Q: What does r2SCAN+rVV10 give for a Cr interstitial defect in α-germanium(II) selenide?
A: The Bader charge of the Cr atom (defect charge +3) is 1.07 e and the Bader charge of the Cr atom (defect charge -1) is 0.89 e.

Task: estimate the harmonic transition-state theory on RPBE//rev-vdW-DF2 result for the reaction Al(CH3CH(CH2)CH3)(iPr-amd)* → Al(CH3CH(CH2)CH3)* + iPr-amd* on Al-terminated NiAl(100) (iPr-amd: N,N'-diisopropylacetamidinate) (remark: DFT didn't follow the whole path).
Answer: log10 of the forward rate constant in s⁻¹ (200 °C) 5.1, log10 of the forward rate constant in s⁻¹ (300 °C) 6.6, log10 of the forward rate constant in s⁻¹ (400 °C) 7.6 and log10 of the backward rate constant in s⁻¹ (300 °C, per site at unit coverages) -6.1

Q: What does RPBE//rev-vdW-DF2 give for *HCHO → *CH₂ + *O on Ru(0001) predosed with fluorine to 11.8 atoms nm⁻² (surface cell area 1.02 nm²) (remark: not checked against measurements)?
A: The reaction energy (each species adsorbed separately) is 1.13 eV.

Task: estimate the HSE06 result for Ge_3≡Ge• + Cl near the SiO₂/Ge(001) interface (1.0 Å from interface 2 on the Ge side) (remark: one site in one model; the site was built around H, so may be tight; a lower structure may be missing; not checked against measurements).
Answer: binding energy (positive if bound) relative to a free Cl atom (charge 0 before and after) 3.12 eV, binding energy (positive if bound) relative to a free Cl atom (Fermi level at the VBM of Ge) 3.05 eV, binding energy (positive if bound) relative to a free Cl atom (Fermi level at mid-gap of Ge) 2.71 eV and binding energy (positive if bound) relative to a free Cl atom (Fermi level at the CBM of Ge) 2.38 eV

Task: estimate the LAK on r2SCAN geometries result for a Ga atom (bonded to 5 O; 3.49 Å from the defect) at an O vacancy holding one H (charge +1; as H on metal; the missing O was bonded to 1 In and 2 Ga; nearest metals Ga at 1.9 Å, Ga at 2.1 Å, In at 2.2 Å, Ga at 3.6 Å and Ga at 3.6 Å) in a-InGaO (In:Ga = 1:5) (remark: such values missed their lab check; a learned potential made the glass).
Answer: quadrupole coupling C_Q of ⁷¹Ga 18.4 MHz

Q: What does HSE06 on r2SCAN geometries give for an O atom (bonded to 1 In and 3 Zn at 1.94 to 2.24 Å) (the higher in coupling of 2 such) in amorphous In-Zn oxide (In:Zn = 1:5) (defect-free, quenched sample 5) (remark: such values missed their lab check; a learned potential made the glass)?
A: The quadrupole coupling C_Q of ¹⁷O is -1.73 MHz.

Q: What does r2SCAN give for Bi at the Σ9 (111)/(-1-15)[1-10] asymmetric tilt grain boundary in fcc Cu (substituting for Cu 0.7 Å from the boundary plane, one solute atom per 1.00 nm²) (remark: this method missed its lab check)?
A: The segregation energy from a substitutional site in bulk Cu (negative if bound) is -0.62 eV.

Q: What does ωB97M-V//r2SCAN+rVV10 give for BCl3 adsorbed on bare diamond(100), with symmetric dimers (2×1) (coverage 0.99 per nm², intact) (remark: the same calculation in r2SCAN+rVV10 missed its lab check; at best metastable, as a reacted form is lower in r2SCAN+rVV10)?
A: The adsorption energy (negative if bound) is -0.52 eV.

Q: What does r2SCAN give for a pair made of S substituting for C and N substituting for C in 4H-carborundum (4H, q = +1, C site with 4 Si at 1.88–1.90 Å and C site with 4 Si at 1.89 Å)?
A: The Bader charge of Si (one atom 3.6 Å from the defect's centre) is 2.71 e, the Bader charge of C (mean over 2 atoms 4.0 Å from the defect's centre) is -2.73 e, the Bader charge of C (one atom 4.1 Å from the defect's centre) is -2.73 e, the Bader charge of Si (one atom 4.4 Å from the defect's centre) is 2.74 e and the Bader charge of C (one atom 4.5 Å from the defect's centre) is -2.69 e.

Task: estimate the r2SCAN with HSE06 band edges result for an Ag interstitial defect in rhombohedral aluminium trifluoride (remark: a lower state may be missing; the guest may have taken a host atom's site; less sure for a partly filled d or f shell; the host's gap may be too narrow).
Answer: transition level above valence band (+1/-1) 8.91 eV and transition level below conduction band (+1/-1) 1.61 eV

Task: estimate the r2SCAN result for Cd interstitial migration in molybdenum hemicarbide (Mo₂C) [Pbcn] (a < c < b).
Answer: Bader charge of Cd (in the lowest state) -0.03 e, magnetic moment of Cd (in the lowest state) 0 μB, relaxation volume (in the lowest state) 20.5 Å³, shortest Cd-C distance (in the lowest state) 2.41 Å and shortest Cd-Mo distance (in the lowest state) 2.47 Å

Task: estimate the LAK on r2SCAN geometries result for a Ga atom (bonded to 4 O; 3.89 Å from the defect) at an O vacancy (charge +2; the missing O was bonded to 2 Ga and 1 Zn; nearest metals Ga at 1.8 Å, Zn at 2.5 Å, Ga at 2.6 Å, Ga at 2.7 Å and Ga at 3.4 Å) in amorphous Ga-Zn oxide (Ga:Zn = 1:1) (remark: such values missed their lab check; a learned potential made the glass; includes a lasting rearrangement of the glass).
Answer: quadrupole coupling C_Q of ⁷¹Ga -19.3 MHz

Task: estimate the RPBE//rev-vdW-DF2 result for CC(O)CHC(O)O* → OC(O)CHCO* + C* on Rh(100).
Answer: activation barrier from the adsorbed reactant 1.01 eV

Task: estimate the DD-PBE0 result for the fluorine-on-oxygen substitutional defect in In₂O₃ (amorphous) (site: O, original coordination: 4 In (2.09, 2.14, 2.21, 2.27 Å)) (remark: a learned potential made the glass; not checked against measurements; one site in one model).
Answer: Fermi level, counted upwards from the conduction band minimum, at which the ion takes two electrons and parts into a neutral O vacancy and a distant ion (charge +1) 0.58 eV

Task: estimate the RPBE ΔSCF on r2SCAN+rVV10 geometries result for a C atom (bonded to H, 2 C and Zr; one of 5 alike) of intact adsorbed ZrCp(NMe2)3 on bare C54-TiSi2(001) (coverage 0.64 per nm²) (remark: not checked against measurements; the thin slab distorts; the surface is metastable, as it has a lower form; at best metastable, as a reacted form is lower; a charge-transfer final state, so the main line may lie higher).
Answer: core-level C 1s binding-energy shift (relative to C bonded to H, 2 C and Zr in gaseous ZrCp(NMe2)3, after adding the adsorbate-free surface's work function) -0.89 eV

Q: What does r2SCAN give for a pair made of a Na interstitial defect and B substituting for Si in quartz (silicon(IV) oxide) [P3₂21] (ground-state structure at each charge state q) (remark: the supercell may bias an open shell's anisotropy; not checked against measurements)?
A: The slope of the formation energy with tensile biaxial strain in the (001) plane (charge +1, Fermi level at the valence band top) is -64 meV/%, the slope of the formation energy with tensile strain under uniaxial stress along [100] (charge +1, Fermi level at the valence band top, minimum over orientations) is -86 meV/% and the slope of the formation energy with tensile strain under uniaxial stress along [100] (charge +1, Fermi level at the valence band top, maximum over orientations) is 35 meV/%.

Q: What does r2SCAN+rVV10 give for clean hexagonal La₂O₃(0001) after uptake of 3.3 HBr/nm² (1.20 nm² surface cell) (remark: a rebuilt layer, which a real surface needn't reach; from a provisional projection)?
A: The mean Br-La ICOHP (added Br bonded to 3 La) is -2.01 eV and the mean Br-La bond order ICOBI (added Br bonded to 3 La) is 0.34.

Task: estimate the r2SCAN result for wurtzite AlN in which Si replaces 8.33% of the cations and C replaces 8.33% of the anions (cell relaxed to zero stress, single Al₄₄Si₄C₄N₄₄ SQS, lowest-energy polarization inversion path found with no imposed uniformity, 48 f.u.) (remark: not checked against measurements).
Answer: switching barrier 93.4 meV per formula unit

Task: estimate the HSE06 on r2SCAN geometries result for a Ga atom (bonded to 4 O; 3.28 Å from the defect) at interstitial H (charge +1; as a hydroxyl; nearest metals Ga at 2.4 Å, Zn at 2.4 Å, Ga at 2.6 Å, Ga at 3.1 Å and Ga at 3.3 Å) in amorphous Ga-Zn oxide (Ga:Zn = 2:1) (remark: such values missed their lab check; a learned potential made the glass).
Answer: quadrupole coupling C_Q of ⁷¹Ga -9.1 MHz

Task: estimate the r2SCAN result for an O atom (bonded to 3 In and 1 Ga at 1.93 to 2.25 Å) in a-InGaO (In:Ga = 2:1) (defect-free quenched configuration #4) (remark: such values missed their lab check; a learned potential made the glass).
Answer: quadrupole coupling C_Q of ¹⁷O 2.32 MHz and field-gradient asymmetry η 0.70

Task: estimate the r2SCAN ΔSCF on r2SCAN+rVV10 geometries result for a surface O atom (bonded to H and Hf, and to Ta of the adsorbate; 0.1 Å above the adsorbate-free surface's top heavy atom) beside the adsorbed product of the step O-H* + Ta(NMe2)5 → O-Ta(NMe2)4* + HNMe2 on hydroxylated (-111) surface of monoclinic HfO₂ with 2.3 terminal and 2.3 bridging OH groups per nm² (surface concentration Γ = 0.76 nm⁻²) (remark: its lab check passed, but had no case like this; the product may have lower forms).
Answer: core-level O 1s binding energy (from the vacuum level of the adsorbate-free surface, calibrated to one measured line) 536.58 eV, core-level O 1s binding-energy shift (relative to the substrate's own line) 1.38 eV, initial-state part of the O 1s shift (relative to the substrate's own line) 0.57 eV and final-state (screening) part of the O 1s shift (relative to the substrate's own line) 0.81 eV

Task: estimate the ωB97M-V/C-PCM//B3LYP-D4 result for the aqueous oxidation of the Si-Sb bond of SiH2(OH)-SbH2 (a cluster model of antimony-doped silicon) by H2O2 with F⁻ (3 explicit H2O added, c(etchant) = 1 mol/L, etchant parts already associated, alternative path other than the lowest, multistep oxidation) (remark: this method missed its lab check; a structure keeps a stray imaginary mode).
Answer: Gibbs energy barrier at 25 °C (largest rise from the reactants or any minimum reached first) 66.2 kJ/mol

Q: What does r2SCAN give for a Na interstitial defect in niobium(III) nitride (NbN) [P-6m2] (remark: a structure wasn't relaxed in its final electronic state)?
A: The Bader charge of Na is 0.68 e, the magnetic moment of Na is 0 μB, the relaxation volume is 14.0 Å³, the shortest Na-N distance is 1.91 Å and the shortest Na-Nb distance is 2.35 Å.

Task: estimate the PBEsol result for O diffusion along the coincidence interface of Cu(111) with O-terminated α-quartz SiO2(0001) (periodic interface cell with 4:1 surface cells, 0° between the lattices, SiO₂ strain 2.8% × 2.8%) (remark: the same calculation in r2SCAN missed its lab check; an idealized interface).
Answer: migration barrier of the interstitial O (along [-101]) 1.13 eV